Computed values

Task: estimate the rev-vdW-DF2, from the elastic constants result for BiScSe3 [Pnma].
Answer: longitudinal sound speed of a polycrystal 3.19 km/s, shear sound speed of a polycrystal 1.69 km/s and Debye temperature from the elastic constants 184 K

Q: What does r2SCAN give for the (210) facet of GeNbPt [Pnma, orthorhombic]?
A: The work function is 4.68 eV.

Task: estimate the r2SCAN result for MnPt4 [I4/m, tetragonal].
Answer: formation energy -0.35 eV/atom

Task: estimate the HSE06 result for Ca4CdS5 [R3m, rhombohedral].
Answer: magnetic moment 0.00 μB/atom

Task: estimate the r2SCAN result for AlBaN7O2Si5 [P1, triclinic].
Answer: density 3.69 g/cm³, energy above competing phases -7 meV/atom and cohesive energy 6.04 eV/atom

Q: What does a learned potential, Reuss's bound at 300 K, on a structure that the potential relaxed and DFT didn't give for AlCOSc [R-3m, rhombohedral]?
A: The Reuss bulk modulus at 300 K by a learned potential is 181.0 GPa.

Task: estimate the r2SCAN result for AlITe [P2_1/c, monoclinic].
Answer: shear modulus 7 GPa and Young's modulus 18 GPa

Task: estimate the r2SCAN result for γ′-AlNi3 [Pm-3m, cubic].
Answer: volume 11.0 Å³/atom